Simulation summary

formula	symmetry	system	method	remark	result
(110)-oriented cubic ZnRhFeTa surface	F-43m	t_film = 8.5 Å	vdW-DF	-	electronic DOS in a window of about ±0.2 eV centered on the Fermi energy 0.702 states/eV per atom; DOS spin polarization near E_F -45.91 %; largest on-site spin moment 2.104 μB
(010)-oriented orthorhombic Bi₂GaIn₈ surface	Immm	t_film = 8.0 Å	r2SCAN	doubtful	electronic DOS in a window of about ±0.2 eV centered on the Fermi energy 0.410 states/eV per atom
cubic InPtMg	F-43m	-	mBEEF	-	electronic DOS in a window of about ±0.2 eV centered on the Fermi energy 0.437 states/eV per atom; ⟨v_F⟩ 9.085 10⁵ m/s
BaLa8Ir4	C2/m	(110) surface, 8.2 Å film	vdW-DF2	-	electronic DOS in a window of about ±0.2 eV centered on the Fermi energy 0.893 states/eV per atom
(11-20)-oriented rhombohedral AgV₃S₆ surface	R-3	t_film = 10.9 Å	rMS-RPBEl	doubtful: the cells may differ in a second way, such as a distortion that only some of them made, so their differences needn't come from the stated change	electronic DOS in a window of about ±0.2 eV centered on the Fermi energy 0.405 states/eV per atom
rhombohedral In₂ScSe₄	R-3m	two-dimensional (2D) nanosheet, layer count 1	r2SCAN+D3(BJ)	-	electronic DOS in a window of about ±0.2 eV centered on the Fermi energy 0.508 states/eV per atom
hexagonal BiIrY	P-62m	-	HSE06	-	electronic DOS in a window of about ±0.2 eV centered on the Fermi energy 0.377 states/eV per atom
(100)-oriented monoclinic Mo₂V₅ surface	C2/m	t_film = 4.5 Å	PBEsol	-	electronic DOS in a window of about ±0.2 eV centered on the Fermi energy 1.340 states/eV per atom
Ni₈Nb	-	thin film exposing the (100) face, ~11 Å slab cut parallel to {110} of the cubic parent structure, with Co occupying the outermost Ni sites	LDA	-	electronic DOS in a window of about ±0.2 eV centered on the Fermi energy 1.332 states/eV per atom; DOS spin polarization near E_F -49.79 %; largest on-site spin moment 1.810 μB
(10-10)-oriented trigonal Zr₃Sc₂N₄ surface	P-3m1	t_film = 8.3 Å	HISS	-	electronic DOS in a window of about ±0.2 eV centered on the Fermi energy 0.290 states/eV per atom
(110)-oriented tetragonal ZnAuCa₄ surface	P4/mmm	t_film = 10.3 Å	optB88-vdW	doubtful	electronic DOS in a window of about ±0.2 eV centered on the Fermi energy 0.998 states/eV per atom
(001)-oriented monoclinic FeY₂C₂ surface	C2/m	t_film = 16.9 Å	HSE12s	-	electronic DOS in a window of about ±0.2 eV centered on the Fermi energy 0.263 states/eV per atom; DOS spin polarization near E_F -11.29 %; largest on-site spin moment 2.524 μB
W4Ir5Zn	P4/mmm	(110) surface, 7.8 Å film	r2SCAN+SOC	-	electronic DOS in a window of about ±0.2 eV centered on the Fermi energy 0.792 states/eV per atom
Co₄Fe₂CGe₂	-	thin film exposing the (101) face, ~12 Å slab cut parallel to {111} of the cubic parent structure, with Rh occupying the outermost Co sites	r2SCAN	-	electronic DOS in a window of about ±0.2 eV centered on the Fermi energy 0.549 states/eV per atom; DOS spin polarization near E_F -35.10 %; largest on-site spin moment 2.719 μB
(100)-oriented tetragonal Pt₆IrFe surface	I4/mmm	t_film = 9.6 Å	HISS	-	electronic DOS in a window of about ±0.2 eV centered on the Fermi energy 0.436 states/eV per atom; DOS spin polarization near E_F -17.20 %; largest on-site spin moment 3.851 μB
BaPtZnIn	R3m	-	HSE06	-	electronic DOS in a window of about ±0.2 eV centered on the Fermi energy 0.365 states/eV per atom; ⟨v_F⟩ 5.988 10⁵ m/s
(100)-oriented tetragonal RuHf₂Si₂ surface	P4/mbm	t_film = 18.8 Å	TM	-	electronic DOS in a window of about ±0.2 eV centered on the Fermi energy 0.490 states/eV per atom
(0001)-oriented trigonal IrRu₂O₆ surface	P-3m1	t_film = 8.2 Å	PBEsol	-	electronic DOS in a window of about ±0.2 eV centered on the Fermi energy 0.385 states/eV per atom
CuSe2	P63/mmc	(10-10) surface, 9.8 Å film	PBEsol	-	electronic DOS in a window of about ±0.2 eV centered on the Fermi energy 0.546 states/eV per atom
(110)-oriented tetragonal CuPdSc₂ surface	P4/mmm	t_film = 9.2 Å	r2SCAN+SOC	doubtful	electronic DOS in a window of about ±0.2 eV centered on the Fermi energy 0.716 states/eV per atom
hexagonal Al₃CuY₃Ge₂	P-62m	-	PBEsol	-	electronic DOS in a window of about ±0.2 eV centered on the Fermi energy 0.464 states/eV per atom; modulus of rigidity (Hill average) 58.28 GPa; E_Hill 143.8 GPa; single-crystal elastic constant C11 143.8 GPa; single-crystal elastic constant C12 57.61 GPa; single-crystal elastic constant C13 59.44 GPa
orthorhombic CuAgLa₂	Pmc2₁	-	r2SCAN	-	electronic DOS in a window of about ±0.2 eV centered on the Fermi energy 0.684 states/eV per atom
(11-20)-oriented rhombohedral GaZnAg₂Sc₄ surface	R-3m	t_film = 4.7 Å	PBEsol	-	electronic DOS in a window of about ±0.2 eV centered on the Fermi energy 1.324 states/eV per atom
CoPtPdNi	I-4m2	(100) surface, 7.5 Å film	PBEsol	-	electronic DOS in a window of about ±0.2 eV centered on the Fermi energy 1.482 states/eV per atom; DOS spin polarization near E_F -65.88 %; largest on-site spin moment 2.097 μB
(001)-oriented orthorhombic CuPt₂ surface	Cmcm	t_film = 9.7 Å	rMS-RPBEl	-	electronic DOS in a window of about ±0.2 eV centered on the Fermi energy 1.060 states/eV per atom
(101)-oriented tetragonal TiHfSi surface	P4/nmm	t_film = 9.9 Å	AM05	-	electronic DOS in a window of about ±0.2 eV centered on the Fermi energy 1.182 states/eV per atom
(11-20)-oriented PbHf₂C MAX phase surface	-	t_film = 6.7 Å	EV93	-	electronic DOS in a window of about ±0.2 eV centered on the Fermi energy 0.576 states/eV per atom
(10-10)-oriented hexagonal SnPd surface	P6₃/mmc	t_film = 10.6 Å	PBEsol	-	electronic DOS in a window of about ±0.2 eV centered on the Fermi energy 0.483 states/eV per atom
VMo2C2	R-3m	(11-20) surface, 5.9 Å film	LDA	-	electronic DOS in a window of about ±0.2 eV centered on the Fermi energy 0.819 states/eV per atom
Ni2SnSb	Pbcm	(100) surface, 7.9 Å film	r2SCAN+rVV10	-	electronic DOS in a window of about ±0.2 eV centered on the Fermi energy 0.653 states/eV per atom
(001)-oriented orthorhombic AlGa₅Mg₆ surface	Immm	t_film = 19.2 Å	HSE06	doubtful	electronic DOS in a window of about ±0.2 eV centered on the Fermi energy 0.337 states/eV per atom
(111)-oriented cubic Co₆Hf₂B surface	Fm-3m	t_film = 4.3 Å	PBEsol	-	electronic DOS in a window of about ±0.2 eV centered on the Fermi energy 1.407 states/eV per atom; DOS spin polarization near E_F -62.66 %; largest on-site spin moment 0.776 μB